Calculations on FeRuSb4 (P2/m, #10) with r²SCAN yield an absolute value of the spin moment μS at the Fe site (SOC included) of 1.68 μ_B.

With r²SCAN, we obtain for Y4Ga3 (R-3, #148) a distance between the nearest yttrium and gallium atoms of 3.01 angstrom and a nearest-neighbour Y–Y distance of 3.24 angstrom.

With r²SCAN, we obtain for ScMg2Zr (P4/mmm) an interband imaginary permittivity ε″ at 3 eV of 8.0 and an interband imaginary permittivity ε″ at 5 eV of 4.7.

With r²SCAN, we obtain for Zn3ScAlO6 (R3m, #160) a shear modulus of 60.3 GPa, a Young's modulus E of 162 GPa, a Poisson's ratio ν of 0.35, a ρ of 4.92 g/cm3, a bulk modulus B of 175 GPa and a universal anisotropy factor AU of 0.25.

With r2SCAN+rVV10, we obtain for K3Na3CdBr8 (R-3m, #166) an average Bader volume of K of 21.5 Å^3, an average Bader volume of Na of 9.7 Å^3, an average Bader volume of Cd of 17.4 Å^3 and an average Bader volume of Br of 42.4 Å^3.

Calculations on Cr(SO4)F (P-1, #2) with r2SCAN+U yield an atomic volume of 12 Å^3/atom.

With r²SCAN, we obtain for Ca3Y3Sn4 (Amm2, #38) a plasma frequency of 1.52 eV, an rms band velocity at the Fermi level of 2.28 ×10⁵ m/s, a λ × ρ0 of 51.0 ×10⁻¹⁶ Ω m², a smallest intraband plasma frequency of 1.35 eV, a maximum plasma frequency of 1.68 eV and a resistivity × MFP along the best axis of 42.0 ×10⁻¹⁶ Ω m².

Calculations on SrIn2P2 (R-3m) with r2SCAN+rVV10 yield a ∂Eg/∂p of 96.2 meV/GPa, a computed hydrostatic deformation potential of the gap (dE_g/dlnV) of -5.67 eV, a computed logarithmic volume derivative of the minimum direct bandgap of -5.67 eV and a bulk modulus B of 59.0 GPa.

With r²SCAN, we obtain for Ba2CaPt4Zn3 (P-4m2, #115) a shear modulus of 15.6 GPa, a Young's modulus E of 43.6 GPa, a Poisson's ratio ν of 0.40, a ρ of 9.71 g/cm3, a bulk modulus B of 67.1 GPa and a universal anisotropy factor AU of 1.7.

Calculations on GdRh2Si2 (I4/mmm, #139) with r²SCAN yield a Gd 5d PDOS at EF (states/eV/Gd atom) of 0.35, a Gd 4f PDOS at EF (states/eV/Gd atom) of 0.020, a Rh 4d PDOS at EF (states/eV/Rh atom) of 0.24 and a Si 3p PDOS at EF (states/eV/Si atom) of 0.13.

Calculations on Pu3F8 (Pm-3m, #221) with r2SCAN+U yield an absolute value of the spin moment μS at the Pu site (SOC included) of 4.60 μ_B and a total spin moment M_spin with spin–orbit coupling (SOC) of 15.59 μB per formula unit.

With r²SCAN, we obtain for Sr2RuSbO6 (P2_1/c, #14) an O 2p electron count per atom (filled states) of 5.1 and an occupied O 2p band center relative to the valence band maximum of -4.21 eV.

Calculations on YAg2Zn4 (I4/mmm, #139) with r²SCAN yield a ρλ product along the least favorable axis of 15.9 ×10⁻¹⁶ Ω m².

Calculations on Y3AgZn (Cmcm) with r²SCAN yield a ⟨q_Bader⟩(Y) of 1.17 e, a ⟨q_Bader⟩(Ag) of -1.79 e and a ⟨q_Bader⟩(Zn) of -1.58 e.

With r2SCAN+rVV10, we obtain for RaCa4Te5 (C2/m, #12) a hole effective mass perpendicular to the ab plane of 0.61 m_e, a hole effective mass along the a axis of 0.69 m_e and a hole mass along the b-axis of 0.73 m_e.

With r2SCAN with spin–orbit coupling, we obtain for InGaThBr6 (P-31c, #163) a magnitude of the valence-band spin splitting of 0.00 meV, a valence-band spin-splitting strength αv of 0.00 eV Å, a CB spin splitting of 0.00 meV and a CB spin-splitting coefficient α of 0.00 eV Å.

With r²SCAN, we obtain for Sc3Ag2Ga4 (C2/m, #12) a second-order elastic constant C11 of 159 GPa, a second-order elastic constant C12 of 67.4 GPa, a second-order elastic constant C13 of 49.4 GPa, a second-order elastic constant C22 of 181 GPa, a second-order elastic constant C23 of 55.9 GPa and a second-order elastic constant C33 of 158 GPa.

Calculations on Pd3BiP (Pnma, #62) with r²SCAN yield an electronic density of states N(EF) with SO coupling of 0.47 per eV per atom.

With r2SCAN+rVV10 shifted to the HSE06 gap, we obtain for NpCl6 (R-3, #148) an index of refraction at 589 nm for light polarized perpendicular to the c-axis of 2.38 and a c-axis refractive index at 589 nm of 2.39.

Calculations on Mg4IrIn3 (P4/mmm, #123) with r²SCAN yield an atomic volume of 21 Å^3/atom.

Calculations on Ba2Pt4In3Bi (P-4m2, #115) with r²SCAN yield a width of the energy range where the principal components of Re ε differ in sign of 0.00 eV and a mean interband ε″ (800–2500 nm) of 40.

With r2SCAN+rVV10, we obtain for Tl3BrF2 (P21/m) a ΔEf of -1.6 eV per atom.

With r2SCAN+rVV10, we obtain for BaPb8As6 (R-3, #148) a ΔEf of -0.3 eV per atom.

Calculations on Dy2Co7B3 (P6/mmm, #191) with r²SCAN yield a Dy 5d electron count per atom (filled states) of 2.3, a barycentre of the filled part of the Dy 5d band referenced to the Fermi energy of -2.92 eV, a Co 3d electron count per atom (filled states) of 7.8, a barycentre of the filled part of the Co 3d band referenced to the Fermi energy of -2.42 eV, a B 2p electron count per atom (filled states) of 2.7 and a barycentre of the filled part of the B 2p band referenced to the Fermi energy of -4.06 eV.

Calculations on BaPdSe2 (Cmcm, #63) with r2SCAN+rVV10 yield a zz component of the Ba electric-field-gradient tensor in its principal axis system of -10.0 ×10²¹ V/m², a Ba-site field-gradient asymmetry parameter of 0.74, a magnitude of e²qQ/h at the Ba site of 57.1 MHz, a highest ν_NQR(Ba) of 31.1 MHz, a zz component of the Se electric-field-gradient tensor in its principal axis system of -26.9 ×10²¹ V/m² and a Se-site field-gradient asymmetry parameter of 0.28.

With r²SCAN, we obtain for PdRh5Te8 (F-43m, #216) an electronic density of states N(EF) with SO coupling of 0.53 per eV per atom.

Calculations on LaYPdAg (Amm2, #38) with r²SCAN yield an absorption cross section per unit volume of a small sphere in water from 400 to 700 nm of 24 μm²/μm³ and an absorption cross section per unit volume of a small sphere in water from 700 to 1350 nm of 7.9 μm²/μm³.

Calculations on Na2Mn2Fe(PO4)3 (C2, #5) with r2SCAN+U yield a net spin moment of 0.2 μB/atom.

Calculations on Na3In3HfS8 (R-3m) with r²SCAN yield a convex hull distance ΔE_hull of 19 meV atom⁻¹, an E_coh per atom of 3.92 eV per atom, a ρ of 4.22 g/cm3 and a formation energy per atom including spin-orbit coupling of -1.226 eV per atom.

Calculations on RuIr5Ga6 (Immm, #71) with r²SCAN yield a Re εr at 633 nm wavelength of 3.4 and an imaginary part of the dielectric constant at a wavelength of 633 nm of 16.

With r²SCAN, we obtain for Mg5Pd6Si (Cmmm, #65) (remark: metallic, and in good metals electrons carry most of the heat) a B/G ratio of 3.49, a longitudinal elastic wave velocity (vl) of 4.62 km/s, a speed of sound (transverse waves) of 2.11 km/s, a Debye velocity of 2.37 km/s, a Debye temperature (ΘD) of 285 K and a minimum lattice contribution to the thermal conductivity of 0.80 W/m-K.

With r²SCAN, we obtain for Ni3Bi2S2 (C2/m, #12) a L* (CIELAB colour) of 76, a CIELAB red-green coordinate a* of 0.00, a b* value of 0.00 and a CIELAB chroma C* of 1.